Formula, Space group, Case, Method, Remark, Result
hexagonal Cd2Br3I, P-6m2, -, LDA, -, cell parameter a 4.669 Å; c 10.82 Å; mass per unit volume 4.806 g/cm³; mean nearest-neighbour (NN) spacing 2.676 Å
monoclinic SnGeBi4Te8, C2/m, -, MACE-MPA-0 (machine-learned potential), -, formation energy from the elements -0.09 eV/atom
TaW, Amm2, -, PET-OMat-S (machine-learned potential), -, volume per atom 17.1 Å³/atom
hexagonal LiZn3B, P6/mmm, under 9 GPa, PBE, doubtful, DOS near EF (about ±0.2 eV) 0.228 states/eV per atom